First-principles data

Within BEEF-vdW on rev-vdW-DF2 geometries, an ordered monolayer of the phosphonic acid C12H11O3P (R-PO(OH)2 → RPO3H* + H*, R = biphenyl-4-yl, H* on a surface anion) on unpassivated (110) face of rutile-structured TiO2 (remark: not checked against measurements; sensitive to the slab's thickness; a small difference, which magnifies errors; at one density or more, protons moved, so the layer isn't quite the equation's product) is found to have a reaction energy per additional molecule as coverage goes from 2.61 to 3.49 nm⁻² (negative if favourable) of -1.7 eV.
Within BEEF-vdW on rev-vdW-DF2 geometries, an ordered monolayer of the alkyne C12H5F17 (R-C≡CH → RCC* + ½ H2, R = 1H,1H,2H,2H-perfluorodecyl) on pristine Ir(111) (remark: not checked against measurements; a thicker slab probably binds a little more strongly; a small difference, which magnifies errors) is found to have a reaction energy per additional molecule as coverage goes from 2.24 to 2.62 nm⁻² (negative if favourable) of -3.0 eV and a reaction energy per additional molecule as coverage goes from 2.62 to 3.14 nm⁻² (negative if favourable) of -2.1 eV.